Simulation summary

Q: What does r2SCAN+rVV10 give for an unsupported (101) nanosheet comprising 8 cationic layers of orthorhombic Pca21-Hf0.5Zr0.5O2 (polar axis c, Hf and Zr in alternate planes, with 2 × (F⁻ added on the positive face and O replaced by F on the negative face) per 37 Å² cell) (remark: the same calculation in HSE06 missed its lab check; it may have no barrier to the lower form; only metastable; the k-mesh can miss a band edge)?
A: The ionization energy from the bulk VBM at the positive polar surface is 6.15 eV and the E_vac − E_VBM(bulk) at the negative polar surface is 7.30 eV.

Task: estimate the r2SCAN+rVV10 result for an m-HfO2 (010) slab in vacuum (P21/c, 6 cation layers) (bare) (remark: not checked against measurements; the k-mesh can miss a band edge).
Answer: E_vac − E_VBM averaged over both surfaces 8.35 eV, average electron affinity (EA) of the top and bottom surfaces 3.96 eV and computed band gap (counting any surface states) 4.39 eV

Task: estimate the HSE06 on r2SCAN+rVV10 geometries result for an unsupported (011) nanosheet comprising 8 cationic layers of orthorhombic Pca21-ZrO2 (polar axis c, with 1 × (3 O replaced by 2 N) on each face per 38 Å² cell) (remark: not checked against measurements; it may have no barrier to the lower form; only metastable; the k-mesh can miss a band edge).
Answer: ionization potential of the positively poled surface 4.99 eV, ionisation potential at the negatively polarised face 6.04 eV, χ (P⁺ surface) 1.81 eV, electron affinity E_vac − EC on the side with negative bound polarization charge 2.86 eV and computed band gap (counting any surface states) 3.19 eV